tetragonal PbVO$_4$ (I4$_1$/a)
functional: r2SCAN+U
mass density: 7.13 g/cc
formation energy with respect to competing phases: 75 meV per atom
DOS at E$_F$: 0.19 per eV per atom

Dy2S3 (Pnma)
functional: DFT (PBE)
remark: 4f levels left out
calculated direct gap E$_g$^dir: 0.60 eV
experiment: band gap 1.77 eV (orthorhombic)

NaCl-type ytterbium monotelluride
functional: DFT (PBE)
mass density: 7.98 g/cc
formation energy with respect to competing phases: -358 meV per atom
cohesive energy per atom: 3.59 eV atom⁻¹
DOS at E$_F$: 0.44 per eV per atom

monoclinic KFe2TcS4 (Cm, no. 8)
functional: a learned potential, which relaxed it where DFT didn't
relaxed volume (MLIP only): 24.31 Å³ per atom
formation energy of the structure optimised solely with a machine-learnt potential: -0.634 eV atom⁻¹
ΔE$_{hull}$ from MLFF-only structural relaxation: 128 meV per atom

monoclinic KCuF$_4$ (C2/m)
functional: HSE06 hybrid DFT
V/N: 14.7 Å³ per atom

monoclinic K$_2$CoCl$_2$F$_4$ (C2/m)
functional: a test of r2SCAN+U's magnetic order (no splitting calculated)
average altermagnetic splitting ⟨ΔE⟩ from HSE06: 0.000 eV

K2Co(SeO3)2 (C2/m)
functional: r2SCAN+U
remark: the magnetic order is undecided
magnetic moment per atom: 0.00 Bohr magnetons per atom

trigonal Cs$_2$TcF$_6$ (P$\bar{3}$m1)
functional: r2SCAN meta-GGA
calculated band gap E$_g$: 2.88 eV

hexagonal La$_3$Y$_4$Pd$_3$ (P6$_3$mc)
functional: DFT (PBE)
largest local moment: 0.05 Bohr magnetons
magnetization: 0.02 T
magnitude of the spin polarization at the Fermi level: 0.0 %
FM stabilisation energy against the most favourable competing order: 0.0 meV per magnetic atom

GaBP2O8 (P3221)
functional: r2SCAN meta-GGA
V/N: 11.1 Å³ per atom

tetragonal Tl$_2$Cu$_2$TiS$_4$ (P4$_2$/mcm)
functional: HSE06 hybrid DFT
calculated direct gap E$_g$^dir: 2.23 eV

tetragonal TiFe$_2$Co$_4$Al (P4/mmm)
functional: r2SCAN meta-GGA
formation energy per atom: -0.35 eV atom⁻¹

orthorhombic sodium cobalt oxide (Pna2$_1$)
functional: r2SCAN+rVV10
V/N: 13.0 Å³ per atom

monoclinic Cs$_2$CoO$_3$ (C2/m)
functional: r2SCAN meta-GGA
largest local moment: 2.75 Bohr magnetons
magnetization: 0.00 T
FM stabilisation energy against the most favourable competing order: -354 meV per magnetic atom

LiMgN (P4/nmm)
functional: r2SCAN+rVV10
mass density: 2.31 g/cc
formation energy with respect to competing phases: 105 meV per atom
cohesive energy per atom: 3.45 eV atom⁻¹
experiment: LiMgN (antifluorite type): density 2.41 g/cm³

rhombohedral CsFeTiO$_4$ (R32)
functional: r2SCAN+U
largest local moment: 3.67 Bohr magnetons
magnetization: 0.00 T
FM stabilisation energy against the most favourable competing order: -294 meV per magnetic atom